We ran SevenNet-l3i5 (machine-learned potential) on Cd4As3P5 (P1) and found that its energy of formation is -0.10 eV/atom.
When SrMgAg<sub>2</sub>Zn<sub>2</sub> (P-3m1) is calculated with HSE06 (remark: doubtful: it includes the strain energy of another functional's geometry), the energy of formation is -0.21 eV/atom.
When Ge2Bi2S2Te3 (R3m) is calculated with rVV10, the energy of formation is -0.21 eV/atom.
We ran AM05 on Au<sub>5</sub>Cu<sub>3</sub> (P4/mmm) (remark: doubtful: it includes the strain energy of another functional's geometry) and found that its energy of formation is -0.03 eV/atom.